DFT results

Within DFT (PBEsol), KInW2O8 (P-3m1) is found to have an elastic constant C33 of 31.96 GPa, an elastic constant C44 of 11.11 GPa, a Poisson's ratio (Hill average) of 0.283, a longitudinal speed of sound in a polycrystal of 3.254 km/s, a transverse speed of sound in a polycrystal of 1.791 km/s and an elastic Debye temperature of 227.2 K.
ordered Sn₃.₅Si₂.₅C (R3m) was studied in r2SCAN meta-GGA, where its density of states within about 0.4 eV of the Fermi level equals 0.271 states/eV per atom.